Simulation summary

Task: estimate the transition-state theory on rev-vdW-DF2//r2SCAN+rVV10 (no better than guessing on published processes) result for the initial uptake of tetrakis(dimethylamido)hafnium after the inhibitor (dimethylamino)trimethylsilane (100 Pa; a full layer wherever it stays) on bare W(110) versus amorphous TiO2 with 4.1 OH per nm² (precursor at 10 Pa) (remark: this method missed its lab check on sticking probabilities; first steps on ideal surfaces, not a film's selectivity; one patch of a glass that a learned potential made; this approach missed its lab check on selectivity; uptake on TiO2 is rough; uptake on W(110) may be too high).
Answer: log10 of the uptake rate on W(110) over that on TiO2 (150 °C) 8.6, log10 of the uptake rate on W(110) over that on TiO2 (250 °C) 6.8 and log10 of the uptake rate on W(110) over that on TiO2 (350 °C) 5.6